Within r2SCAN, C1 Nb1 (P6_3/mmc, #194) is found to have a ΔEf of -0.53 eV per atom. In the lab, C1 Nb1 (Fm-3m) shows a formation enthalpy of -33.2 kcal/mol (298 K).
Within HSE06, Br1 I1 Pt1 (Cm, #8) is found to have a theoretical band gap Eg of 1.54 eV.